Simulation summary

We ran DFT-HSE06 on Na_Ga in gallium monoarsenide (net spin 1 μB at charge -1 and 0 μB at charge -2) (remark: such energies were too low in their lab check) and found that its vertical PL energy, conduction band electron captured by the defect at q = -1 is 0.58 eV and its vertical hole photoionization energy of the defect in charge state -1 is 0.77 eV. We ran DD-r2SCAN on Mn on a lattice site in diamond (C) (total magnetic moment 1 μB for q = 0 and 0 μB for q = -1) (remark: such values missed their lab check) and found that its vertical PL energy, conduction band electron captured by the defect at q = 0 is 2.33 eV, its E_opt (vertical), electron photoionization to the conduction band from charge -1 is 2.40 eV, its vertical emission energy for radiative hole capture at charge state -1 is 3.19 eV and its vertical hole photoionization energy of the defect in charge state 0 is 3.26 eV. We ran DFT-HSE06 on the Ca_Hf–V_O complex in monoclinic hafnium(IV) oxide (on the O site with 3 Hf neighbours at a mean 2.08 Å, net spin 0 μB at charge 0 and 1 μB at charge -1, in a metastable form at charge -1) (remark: the host also self-traps holes; such energies were too low in their lab check) and found that its vertical emission energy for radiative hole capture at charge state -1 is 3.03 eV and its vertical hole photoionization energy of the defect in charge state 0 is 5.71 eV. When C_O in bixbyite diindium trioxide (net spin 1 μB at charge +3 and 0 μB at charge +2) is calculated with HISS (remark: it has rearranged away from the named sites; a lower state was found; one charge is never the lowest (negative U); the host also self-traps holes; such values missed their lab check), the vertical emission energy for radiative hole capture at charge state +2 is 0.95 eV and the vertical hole photoionization energy of the defect in charge state +3 is 3.19 eV. When C on Si's site next to In on Si's site in diamond cubic Si (space group Fd-3m) (net spin 1 μB at charge 0 and 0 μB at charge -1) is calculated with HISS (remark: such values missed their lab check), the vertical PL energy, conduction band electron captured by the defect at q = 0 is 1.06 eV and the vertical hole photoionization energy of the defect in charge state 0 is 0.37 eV. When the V_O–V_Zr complex in ordered Hf0.5Zr0.5O2 (space group No. 7) (on the O site with 1 Hf + 2 Zr neighbours at a mean 2.11 Å, net spin 1 μB at charge +1 and 0 μB at charge 0, in a metastable form at charge +1) is calculated with DD-r2SCAN (remark: such values missed their lab check), the vertical PL energy, conduction band electron captured by the defect at q = +1 is 3.53 eV and the E_opt (vertical), electron photoionization to the conduction band from charge 0 is 6.23 eV. We ran HISS on the C_O–V_O complex in alpha-aluminum(III) oxide (space group No. 167) (net spin 0 μB at charge +2 and 1 μB at charge +1, in a metastable form at charge +1) (remark: it has rearranged away from the named sites; a lower electronic state was found; such values missed their lab check) and found that its vertical PL energy, conduction band electron captured by the defect at q = +2 is 2.24 eV, its E_opt (vertical), electron photoionization to the conduction band from charge +1 is 7.81 eV, its vertical emission energy for radiative hole capture at charge state +1 is 1.63 eV and its vertical hole photoionization energy of the defect in charge state +2 is 7.20 eV.